Computed values

PBEsol+DMFT gives tetragonal Cu2MgS4Ti in #82 a largest paramagnetic-state d-shell local moment at long times of 0.000 Bohr magnetons and a max. d-shell μ_inst of 1.475 Bohr magnetons.
r2SCAN meta-GGA predicts that trigonal NTaV (11-20) in #156 (7.5 Å thick film) has a surface energy σ of 2.98 J/m2.
vdW-DF-cx gives MnAl in Pmma a magnetic moment per atom of 1.11 μB per atom.
HSE06 hybrid DFT predicts that BaSr2AlO in P4/mmm has a formation energy of -1.12 eV/atom.
DFT (PBEsol) gives a Sn(Bi) center in hexagonal BiCaCu in #186 (1 of 8 replaced) an electronic density of states near the Fermi level (within about 0.4 eV) of 0.148 states/eV per atom.
r2SCAN+D4+SOC predicts that a neutral V(Hg) center (next to 1 S and 3 Se) in monoclinic Hg2S4Se3Zn5 in #8 (42-atom supercell, elemental reference states) (remark: doubtful: it includes the strain energy of another functional's geometry) has an E_f of 1.50 eV.
HSE06 hybrid DFT gives tetragonal AgAl2Zr2 (100) in #127 (9.9 Å thick film) an E_vac − EF of 3.80 eV.
DFT-LDA gives a (0001)-cut slab of BaSn3 (thickness ≈ 8 Å) (remark: doubtful) an E_vac − EF of 3.50 eV.